DFT results

AlGa3TeSe2S [Pm] / r2SCAN+D3(BJ) / theoretical density 4.472 g/cm³ / avg. NN distance rNN 2.423 Å / length of lattice vector a 6.540 Å / lattice constant b 3.802 Å / c-axis lattice parameter 8.546 Å / β (conventional cell) 104.6 degrees
TaMoW2 [P2/m] / DFT-r2SCAN / theoretical density 16.47 g/cm³ / avg. NN distance rNN 2.748 Å / length of lattice vector a 2.771 Å / lattice constant b 4.519 Å / c-axis lattice parameter 5.276 Å / β (conventional cell) 100.4 degrees
In3AlAs3Sb [Pmm2] / DFT-r2SCAN / theoretical density 5.244 g/cm³ / avg. NN distance rNN 2.588 Å / length of lattice vector a 4.313 Å / lattice constant b 8.660 Å / c-axis lattice parameter 6.087 Å / mean bond length between the Al site and its 4 nearest neighbours 2.503 Å
Sr2Co2GaGe [P4mm] / DFT-PBEsol / theoretical density 5.504 g/cm³ / avg. NN distance rNN 2.611 Å / length of lattice vector a 4.092 Å / c-axis lattice parameter 7.845 Å / mean bond length between the Co site and its 4 nearest neighbours 2.356 Å
CoSc3N [Pm-3m] / DFT-r2SCAN / theoretical density 4.146 g/cm³ / avg. NN distance rNN 2.364 Å / length of lattice vector a 4.366 Å / mean bond length between the Co site and its 12 nearest neighbours 3.087 Å
NaHgInBr6 [P312] / DFT-r2SCAN / theoretical density 4.851 g/cm³ / avg. NN distance rNN 2.749 Å / length of lattice vector a 7.014 Å / c-axis lattice parameter 6.571 Å / mean bond length between the Na site and its 6 nearest neighbours 3.020 Å
Ba2HgTe2F2 [P-4m2] / DFT-HSE06 / theoretical density 6.391 g/cm³ / avg. NN distance rNN 2.753 Å / length of lattice vector a 4.518 Å / c-axis lattice parameter 9.781 Å / mean bond length between the Hg site and its 4 nearest neighbours 2.856 Å
SrPtMg2Si [I4mm] / DFT-r2SCAN / theoretical density 5.390 g/cm³ / avg. NN distance rNN 2.707 Å / length of lattice vector a 4.455 Å / c-axis lattice parameter 11.16 Å / mean bond length between the Mg site and its 8 nearest neighbours 2.947 Å
Ta5Pd [Cmmm] / DFT-r2SCAN / theoretical density 16.08 g/cm³ / avg. NN distance rNN 2.788 Å / length of lattice vector a 4.672 Å / lattice constant b 13.50 Å / c-axis lattice parameter 3.309 Å / average distance from the Ta site to its first coordination shell 2.992 Å
Mg4HfSiO8 [F-43m] / DFT-r2SCAN / theoretical density 4.890 g/cm³ / avg. NN distance rNN 1.868 Å / length of lattice vector a 8.371 Å / mean bond length between the Si site and its 4 nearest neighbours 1.689 Å
CsKHgO2 [I4mm] / DFT-HSE06 / theoretical density 5.155 g/cm³ / length of lattice vector a 4.255 Å / c-axis lattice parameter 14.40 Å / mean bond length between the K site and its 5 nearest neighbours 2.991 Å
Mg2AsN3 [Cmc21] / DFT-r2SCAN / theoretical density 3.828 g/cm³ / avg. NN distance rNN 1.877 Å / length of lattice vector a 9.929 Å / lattice constant b 5.742 Å / c-axis lattice parameter 5.039 Å / mean bond length between the As site and its 4 nearest neighbours 1.808 Å
YScIn [P4/nmm] / DFT-r2SCAN / theoretical density 5.090 g/cm³ / avg. NN distance rNN 3.121 Å / length of lattice vector a 4.443 Å / c-axis lattice parameter 8.218 Å / mean bond length between the Y site and its 9 nearest neighbours 3.409 Å
Ag2ICl [P4/mmm] / DFT-r2SCAN / theoretical density 6.209 g/cm³ / avg. NN distance rNN 2.874 Å / avg. distance from Cl to its 6 NNs 2.935 Å / avg. distance from I to its 6 NNs 2.935 Å
WNi2 [P6/mmm] / DFT-r2SCAN / theoretical density 13.82 g/cm³ / avg. NN distance rNN 2.408 Å / length of lattice vector a 4.063 Å / c-axis lattice parameter 2.532 Å / mean bond length between the W site and its 14 nearest neighbours 2.647 Å
ScZn2SbS6 [R3] / DFT-r2SCAN / theoretical density 4.060 g/cm³ / avg. NN distance rNN 2.440 Å / length of lattice vector a 6.354 Å / c-axis lattice parameter 17.19 Å / avg. distance from S to its 3 NNs 2.508 Å
Pb4Se2STe [Cm] / DFT-HSE06 / theoretical density 7.955 g/cm³ / avg. NN distance rNN 3.028 Å / length of lattice vector a 14.57 Å / lattice constant b 4.387 Å / c-axis lattice parameter 7.603 Å / β (conventional cell) 99.86 degrees
InGa5TlSb7 [R3m] / DFT-r2SCAN / theoretical density 5.830 g/cm³ / avg. NN distance rNN 2.693 Å / length of lattice vector a 4.436 Å / c-axis lattice parameter 76.22 Å / mean bond length between the Tl site and its 4 nearest neighbours 2.828 Å
SrSnSe2 [P4/mmm] / DFT-PBEsol / theoretical density 5.374 g/cm³ / avg. NN distance rNN 3.040 Å / avg. distance from Sn to its 6 NNs 3.042 Å / avg. distance from Sr to its 6 NNs 3.042 Å
MoAu2 [C2/c] / DFT-PBEsol / theoretical density 16.69 g/cm³ / avg. NN distance rNN 2.780 Å / length of lattice vector a 8.447 Å / lattice constant b 4.934 Å / c-axis lattice parameter 5.286 Å / β (conventional cell) 117.8 degrees
AcScWO6 [P312] / DFT-r2SCAN / theoretical density 7.013 g/cm³ / avg. NN distance rNN 2.010 Å / length of lattice vector a 5.342 Å / c-axis lattice parameter 5.288 Å / mean bond length between the W site and its 6 nearest neighbours 1.923 Å
CuIn2 [Fm-3m] / DFT-r2SCAN / theoretical density 7.811 g/cm³ / avg. NN distance rNN 2.725 Å / length of lattice vector a 6.294 Å / mean bond length between the Cu site and its 8 nearest neighbours 2.725 Å
Ge4SSe7 [P3m1] / rVV10 / theoretical density 5.190 g/cm³ / avg. NN distance rNN 2.606 Å / length of lattice vector a 3.665 Å / c-axis lattice parameter 24.08 Å / mean bond length between the Ge site and its 6 nearest neighbours 2.610 Å
MgZn5GeO8 [Immm] / DFT-r2SCAN / theoretical density 6.015 g/cm³ / avg. NN distance rNN 2.018 Å / length of lattice vector a 5.992 Å / lattice constant b 5.997 Å / c-axis lattice parameter 8.479 Å / avg. distance from Mg to its 6 NNs 2.112 Å